[PBEsol on r2SCAN geometries] Re (P63/mmc), Zr diffusion by exchange with a vacancy, substitutional on the Re site, paired with V_Re (remark: not checked against measurements): migration barrier within the (001) plane = 1.84 eV, upper bound on the 3D migration barrier = 1.92 eV, E_saddle,max (solute hops) − E_min (solute–vacancy pair) = 1.84 eV, impurity–vacancy binding energy (positive if attractive) = 0.71 eV
[PBEsol on r2SCAN geometries] Ta4N3 (I4/mmm), Ni migration by the interstitial mechanism, vacancy-ordered rock-salt structure (remark: not checked against measurements; a lower path may be missing): migration barrier within the (001) plane = 4.37 eV, upper bound on the 3D migration barrier = 4.55 eV, transition-state solution energy of Ni, highest saddle, vs. elemental bulk Ni = 6.57 eV
[PBEsol on r2SCAN geometries] IrSi (Pnma), Ti migration by the interstitial mechanism, axes b < a < c (remark: not checked against measurements): activation energy for migration in the [010] direction = 1.18 eV, migration barrier within the (100) plane = 1.26 eV, E_m (3D) = 1.75 eV, transition-state solution energy of Ti, highest saddle, vs. elemental bulk Ti = 2.48 eV, E_int − E_min, with E_int for the true interstitial and E_min for the lowest-energy form, on a host site = 0.42 eV, migration barrier for purely interstitial diffusion, without occupying a host lattice site = 0.84 eV
[PBEsol] migration of the complex of substitutional P and a vacancy on Al sites along the Σ3 (111) symmetric tilt grain boundary about [1-10] in CsCl-structured IrAl (remark: not checked against measurements): migration barrier E_m, [1-10] direction = 1.93 eV, migration barrier E_m, [11-2] direction = 1.93 eV, minimum migration barrier over directions, relative to the bulk value = -0.63 eV, migration barrier in the easiest direction minus the bulk's, plus the segregation energy = -1.13 eV
[RPBE] diffusion of the pair of substitutional Ru and a vacancy on Al sites along the (112)[1-10] symmetric tilt grain boundary in θ-CuAl2 (remark: not checked against measurements; the defect's lowest form includes an antisite, and might come apart; a path might leave an antisite behind; a lower path may exist): migration barrier E_m, [1-10] direction = 2.34 eV, migration barrier E_m, [11-1] direction = 2.34 eV, minimum migration barrier over directions, relative to the bulk value = 1.35 eV, migration barrier in the easiest direction minus the bulk's, plus the segregation energy = -1.16 eV
[optB86b-vdW on r2SCAN geometries] AlMo3 (Pm-3n), Zn diffusion by exchange with a vacancy, substitutional on the Mo site, paired with V_Mo (remark: not checked against measurements; an upper bound; activation energies built on it missed their lab check): E_m (3D) = 3.30 eV, E_saddle,max (solute hops) − E_min (solute–vacancy pair) = 1.72 eV
[r2SCAN] NbN (P-6m2), Ti hopping between interstitial positions (remark: not checked against measurements; a lower path may be missing): activation energy for migration in the [001] direction = 1.55 eV, upper bound on the 3D migration barrier = 1.70 eV, transition-state solution energy of Ti, highest saddle, vs. elemental bulk Ti = 11.17 eV
[r2SCAN] diffusion of the pair of substitutional Si and a vacancy on Ta sites along the (10-12) twin boundary in WC-type TaN (remark: not checked against measurements): migration barrier E_m, [1-210] direction = 3.49 eV, migration barrier E_m, [10-1-1] direction = 4.13 eV
[optB86b-vdW on r2SCAN geometries] MoP (P-6m2), Ga hopping between interstitial positions (remark: not checked against measurements): migration barrier within the (001) plane = 0.85 eV, E_m (3D) = 0.91 eV, transition-state solution energy of Ga, highest saddle, vs. elemental bulk Ga = 6.34 eV
[PBEsol] cubic Y2O3 (Ia-3), Mg migration by the vacancy mechanism, path: the lowest for long-range travel, on Y's site, paired with a vacancy of Y, charge -4 (remark: the pair may not be bound; not checked against measurements): E_mig = 2.31 eV
[r2SCAN] diffusion of the interstitial B along the Σ11 (113)[1-10] symmetric tilt grain boundary in fluorite NiSi2 (remark: not checked against measurements; a path might leave an antisite behind; some host atoms leave their sites in the lowest form): migration barrier E_m, [1-10] direction = 1.53 eV, minimum migration barrier over directions, relative to the bulk value = 1.37 eV, migration barrier in the easiest direction minus the bulk's, plus the segregation energy = -1.90 eV
[optB86b-vdW on r2SCAN geometries] W2C (P-31m), Li hopping between interstitial positions (remark: not checked against measurements): migration barrier within the (001) plane = 1.79 eV, E_m (3D) = 2.02 eV, transition-state solution energy of Li, highest saddle, vs. elemental bulk Li = 4.41 eV
[r2SCAN] ZrC (Fm-3m), Cd diffusion by exchange with a vacancy, substitutional on the C site, paired with V_C (remark: not checked against measurements; activation energies built on it missed their lab check): E_m (3D) = 3.39 eV, E_saddle,max (solute hops) − E_min (solute–vacancy pair) = 2.02 eV
[r2SCAN] HfB2 (P6/mmm), Na hopping between interstitial positions (remark: not checked against measurements): migration barrier within the (001) plane = 0.78 eV, E_m (3D) = 2.19 eV
[optB86b-vdW on r2SCAN geometries] NiSi (Pnma), La diffusion by exchange with a vacancy, substitutional on the Si site, paired with a Si vacancy, b < a < c setting (remark: not checked against measurements; an upper bound; activation energies built on it missed their lab check): activation energy for migration in the [010] direction = 1.57 eV, upper limit of the migration energy within the (001) plane = 2.18 eV, upper bound on the 3D migration barrier = 2.49 eV
[PBEsol on r2SCAN geometries] Mo2N (I41/amd), Li hopping between interstitial positions (remark: not checked against measurements; the host's order may not be its lowest; the perfect host can distort, which makes this less sure): E_m (3D) = 0.04 eV, transition-state solution energy of Li, highest saddle, vs. elemental bulk Li = 3.37 eV